(110)-oriented Fe2Ni surface (No. 67), 5.8 Å thick
functional: PBEsol
remark: doubtful: the cell's symmetry or starting geometry may have kept it from a lower structure
surface energy: 2.82 J/m²

(001)-oriented Ta2WSi6 surface (No. 21), 19.6 Å thick
functional: PBEsol
surface energy: 2.47 J/m²

Al2PAs (Cm), (010) surface, 6.0 Å film
functional: PBEsol
remark: doubtful: it includes the strain energy of another functional's geometry
surface energy: 0.95 J/m²

(0001)-oriented hcp ruthenium surface (No. 194), 17.0 Å thick
functional: PET-MAD-S 1.6 (machine-learned potential)
surface energy: 2.74 J/m²

Cs2TiCl6 (cesium hexachlorotitanate) (No. 225), (111)-oriented surface, 5.9 Å thick
functional: PET-MAD-S 1.6 (machine-learned potential)
surface energy: 0.09 J/m²

(010)-oriented Ta3Ti surface (No. 65), 4.7 Å thick
functional: PET-MAD-S 1.6 (machine-learned potential)
surface energy: 2.39 J/m²

(110)-oriented Ti2HgSn surface (No. 47), 7.3 Å thick
functional: PET-OMat-S (machine-learned potential)
surface energy: 0.95 J/m²

(110)-oriented TiNbRu2 surface (No. 123), 8.6 Å thick
functional: PET-OMat-S (machine-learned potential)
surface energy: 2.26 J/m²